We ran PBEsol+D3(BJ) on monoclinic ordered InTe₀.₂₅Se₀.₅S₀.₂₅ in Pm and found that its me* is 0.09 m_e.

We ran HSE12 on a substitutional aluminum impurity at the zinc site (6-fold site) in hexagonal SrZn₂ in P6₃/mmc (1 in every 24 substituted) and found that its near-Fermi-level density of states (DOS, window half-width ≈ 0.4 eV) is 0.375 states/eV per atom.